First-principles data

Q: What does PBEsol + Landauer transport give for the C49 ZrSi2(001) / 7 atomic planes of N-terminated rock-salt TiN(111) / C49 ZrSi2(001) junction (written from the bottom layer up, lattice-matched with 4:15:4 surface cells, strains up to 3.8%, close-packed rows misoriented by 5° at the lower interface and 5° at the upper) (remark: the same calculation in r2SCAN missed its lab check on sharp joins of pure metals; an idealized interface; may not be converged; a lower structure may exist)?
A: The specific resistance is 7.98 fΩ m², the mean electron reflection probability is 75.6 % and the Landauer conductance per area is 0.09484 ×10¹⁵ S/m².

Task: estimate the LAK + Landauer transport result for the bcc W(110) / D022 Al3Ti(112) junction (bottom layer first, 12 lower to 3 upper surface cells, strain at most 1.1%, close-packed rows parallel) (remark: the same calculation in r2SCAN missed its lab check on sharp joins of pure metals; an idealized interface).
Answer: specific resistance 2.65 fΩ m², mean electron reflection probability (incident from the lower W) 67.9 %, mean electron reflection probability (incident from the upper Al3Ti) 55.1 % and Landauer conductance per area 0.2319 ×10¹⁵ S/m²

Task: estimate the LAK + Landauer transport result for hcp Ru asymmetric GB, 58°, (5 7̄ 2 11)/(5 3̄ 2̄ 1̄) (remark: the same calculation in r2SCAN missed its lab check).
Answer: specific resistance 0.836 fΩ m², mean electron reflection probability (incident from the (5 -7 2 11) grain) 60.3 %, mean electron reflection probability (incident from the (5 -3 -2 -1) grain) 54.4 % and Landauer conductance per area 0.6858 ×10¹⁵ S/m²

Q: What does LAK + Landauer transport give for the CsCl-type RuAl(110) / 3.2 C atoms per nm² / CsCl-type RuAl(110) junction (listed from the bottom up, close-packed rows parallel) (remark: the same calculation in r2SCAN missed its lab check on sharp joins of pure metals; an idealized interface; a lower structure may exist)?
A: The specific resistance is 0.513 fΩ m², the mean electron reflection probability is 41.0 % and the Landauer conductance per area is 0.7996 ×10¹⁵ S/m².

Task: estimate the PBEsol + Landauer transport result for the bcc Mo(110) / Zr-terminated CuAl2-type Zr2Si(110) junction (bottom layer first, 10 lower to 3 upper surface cells, strain at most 1.5%, close-packed rows parallel) (remark: the same calculation in r2SCAN missed its lab check on sharp joins of pure metals; an idealized interface).
Answer: specific resistance 3.75 fΩ m², mean electron reflection probability (incident from the lower Mo) 85.2 %, mean electron reflection probability (incident from the upper Zr2Si) 44.1 % and Landauer conductance per area 0.1723 ×10¹⁵ S/m²

Task: estimate the r²SCAN + Landauer transport result for the MnP-type NiSi(010) / 4 atomic planes of rock-salt TiN(001) / MnP-type NiSi(010) junction (written from the bottom layer up, lattice-matched with 5:16:5 surface cells, strains up to 3%, close-packed rows misoriented by 3° at the lower interface and 3° at the upper) (remark: this method missed its lab check on sharp joins of pure metals; an idealized interface; a lower structure may exist).
Answer: specific resistance 3.86 fΩ m², mean electron reflection probability 68.6 % and Landauer conductance per area 0.1778 ×10¹⁵ S/m²

Task: estimate the LDA + Landauer transport result for the Σ5 (210)[001] symmetric tilt grain boundary in fluorite CoSi2 (remark: the same calculation in r2SCAN missed its lab check on pure metals' clean boundaries; a lower structure may exist; its magnetic state is unsure).
Answer: specific resistance 4.75 fΩ m², mean electron reflection probability 79.4 % and Landauer conductance per area 0.1670 ×10¹⁵ S/m²

Task: estimate the PBEsol + Landauer transport result for an asymmetric Σ9 (771)/(5̄5̄7) grain boundary in FCC Cu with tilt axis [11̄0] (remark: the same calculation in r2SCAN missed its lab check; a lower structure may exist; may depend on the cell's size).
Answer: specific resistance 0.207 fΩ m², mean electron reflection probability (incident from the (771) grain) 21.1 %, mean electron reflection probability (incident from the (-5-57) grain) 17.2 % and Landauer conductance per area 0.9239 ×10¹⁵ S/m²

Task: estimate the PBEsol with spin–orbit coupling + Landauer transport result for the Σ = 3 (772̄)_1/(1 1 10)_2 asymmetrical [11̄0] tilt boundary in b.c.c. tungsten (remark: the same calculation in r2SCAN missed its lab check).
Answer: specific resistance 1.76 fΩ m², mean electron reflection probability (incident from the (77-2) grain) 56.8 %, mean electron reflection probability (incident from the (1 1 10) grain) 59.5 % and Landauer conductance per area 0.3303 ×10¹⁵ S/m²

Q: What does r²SCAN + Landauer transport give for the (1 3̄ 10)//(1 1̄ 6̄) asymmetric boundary (68°) in Os₂Al₃-structured Ru₂Al₃ (remark: this method missed its lab check on pure metals' clean boundaries; a lower structure may exist; a form of nearly equal energy has another resistance)?
A: The specific resistance is 2.80 fΩ m², the mean electron reflection probability (incident from the (1 -3 10) grain) is 55.7 %, the mean electron reflection probability (incident from the (1 -1 -6) grain) is 54.8 % and the Landauer conductance per area is 0.1975 ×10¹⁵ S/m².

Q: What does LAK + Landauer transport give for the (22-43) twin boundary in WC-type WC (remark: the same calculation in r2SCAN missed its lab check on pure metals' clean boundaries)?
A: The specific resistance is 10.2 fΩ m², the mean electron reflection probability is 68.2 % and the Landauer conductance per area is 0.06689 ×10¹⁵ S/m².

Task: estimate the PBEsol + Landauer transport result for the Ti-terminated C49 TiSi2(010) / 4 atomic planes of hcp Ru(0001) / Ti-terminated C49 TiSi2(010) junction (written from the bottom layer up, lattice-matched with 6:12:6 surface cells, strains up to 2.4%, close-packed rows misoriented by 13° at the lower interface and 13° at the upper) (remark: the same calculation in r2SCAN missed its lab check on sharp joins of pure metals; an idealized interface).
Answer: specific resistance 10.7 fΩ m², mean electron reflection probability 71.0 % and Landauer conductance per area 0.06621 ×10¹⁵ S/m²